Computed values

crystal  space group  case  theory  remark  result  measured
Y4Ga2O  P21/m  -  r2SCAN meta-GGA  -  free path beyond which half of the heat is carried at 300 K by the Boltzmann equation in r2SCAN 18.5 nm; share of the heat-carrying phonons' scattering that is by four-phonon collisions at 300 K by the Boltzmann equation in r2SCAN 11.8 %  -
CuHg2InSe4  I-4  temperature: 300  Boltzmann equation in the hybrid HSE06  k-mesh untested  mean lattice thermal conductivity at 300 K by the Boltzmann equation in HSE06 1.26 W/(m K); lattice thermal conductivity in its worst direction at 300 K by the Boltzmann equation in HSE06 1.23 W/(m K); ratio of the best direction's lattice thermal conductivity to the worst's at 300 K by the Boltzmann equation in HSE06 1.06  -
RbAuS  Cmcm  (100) surface  r²SCAN+rVV10  -  surface energy 0.31 J/m2  -
CuMgO2  Cmme  -  r²SCAN+U  -  volume 9.4 Å³/atom  -
Pb4La2O7  P-1  -  HSE06 hybrid DFT  -  energy of formation -2.04 eV/atom  -
A15 Mo3Ge  -  -  r2SCAN meta-GGA  -  energy of formation -0.15 eV/atom  formation enthalpy -21 kJ/mol, or -0.0544 eV/atom
Tc4Al11  P-1  (012) surface  r2SCAN meta-GGA  -  work function 4.17 eV  -
Zn4OS3  P-43m  -  Boltzmann equation in the hybrid HSE06  -  ratio of the best direction's lattice thermal conductivity to the worst's at 300 K by the Boltzmann equation in HSE06 1.00; lattice thermal conductivity in its worst direction at 300 K by the Boltzmann equation in HSE06 21.01 W/(m K); mean width of the phonons, as a share of their frequency, in HSE06 at 300 K 2.4 %; mean lattice thermal conductivity at 300 K by the Boltzmann equation in HSE06 21.01 W/(m K)  -